DFT results

r2SCAN+rVV10 gives the reaction Si-N + H2 → Si-H + H-N of one molecule with one Si-N bond in glassy Si2N2O (single 1.77 Å bond picked for low TS energy, attacked Si 4-fold coordinated by N, leaving N 3-fold coordinated by Si with its other bonds at 120° and 132° to this one) (remark: a learned potential made the glass; other bonds change too; the highest of 2 saddles; rough, as the saddle's unstable mode wasn't resolved) a zero-point vibrational energy (ZPVE) correction to the saddle-point energy relative to the free molecule and the gas-free glass of 0.26 eV.
optB88-vdW on rev-vdW-DF2 geometries gives an ordered monolayer of the thiol C8H18S (R-SH → RS* + ½ H2, R = octyl) on bare Ta(110) (4.35 molecules per nm², 1 per cell) (remark: not checked against measurements; noisy by about 0.05 eV) a surface work function prior to functionalisation of 4.99 eV.
HSE06 hybrid DFT predicts that a H interstitial defect next to interstitial O in corundum (alumina) (charge 0, spin 1/2, about C1 symmetry, nucleus: O with 4 Al at 1.83 to 2.04 Å, 3.81 Å from the atom with the most spin) (remark: this charge is never the stable one) has a ¹⁷O principal hyperfine coupling constant (smallest in magnitude) of -8.30 MHz, an oxygen-17 hyperfine interaction tensor eigenvalue with the middle absolute value of -8.37 MHz, a largest-magnitude principal value of the ¹⁷O hyperfine tensor of -21.1 MHz and a core contribution to the ¹⁷O Fermi contact term of 3.17 MHz.
r2SCAN on r2SCAN+rVV10 geometries predicts that a surface Rh atom (bonded to 9 Rh, and to F of the adsorbate; level with the adsorbate-free surface's top heavy atom; one of 6 alike) beside reacted F2 (split into 2 × F (on Rh)) on clean Rh(111) (θ = 1.01 nm⁻²) (remark: other products may be lower) has a ground-state q_Bader(Rh) of 0.13 e, a QTAIM charge of Rh in the presence of the core hole, including the hole's charge of 0.00 e and a range (max − min) of Rh 3d5/2 shifts over like atoms in the initial-state approximation of 0.08 eV.
ωB97M(2)//PBE0-D3(BJ) predicts that the gas-phase reaction GaH2(NiPr2) → GaH3 + iPrN=CMe2 (remark: not checked against measurements) has a heat of reaction at 298 K (ΔH, negative if exothermic) of 121.8 kJ/mol.
r2SCAN meta-GGA predicts that an O atom (bonded to 1 In and 2 Ga; 3.47 Å from the defect) at an O vacancy (charge 0; the missing O was bonded to 1 In, 2 Ga and 1 Zn; nearest metals Ga at 1.6 Å, In at 1.7 Å, Ga at 2.1 Å, Zn at 2.5 Å and Zn at 3.6 Å) in amorphous In-Ga-Zn-O (In:Ga:Zn = 1:2:1) (remark: such values missed their lab check; a learned potential made the glass) has a ¹⁷O QCC (C_Q) of 6.57 MHz and an asymmetry parameter η of the electric field gradient tensor of 0.21.
transition-state theory on r2SCAN+rVV10 gives one He atom in methyl-terminated OSG (SiCOH) with Me/Si ≈ 0.33 (Si30C10O55H30 cell) (in the limiting constriction of one cell, whose centre lies 1.97 Å from the nearest atom of the undistorted network, shortest contact 2.14 Å for He···H) (remark: not checked against measurements; the glass is a bond-switching model; what the saddle joins is unconfirmed; the top is approximate, as no saddle converged; uncertain by an order of magnitude or more; a real film may be far more permeable) a log10 P at 25 °C for that cell (dilute-gas permeability P in mol/(m·s·Pa)) of -14.9, a log10 P at 200 °C for that cell (dilute-gas permeability P in mol/(m·s·Pa)) of -14.1 and a log10 P at 400 °C for that cell (dilute-gas permeability P in mol/(m·s·Pa)) of -13.6.
HSE06 on r2SCAN+rVV10 geometries gives h-BN-like AlN with 12.5% B substitution on the cation sublattice, layers constrained to be planar (0 GPa, Al42B6N48 quasirandom supercell, single configuration) (remark: not checked against measurements) an energy difference from the wurtzite phase, E − E_wurtzite of 292.4 meV per formula unit.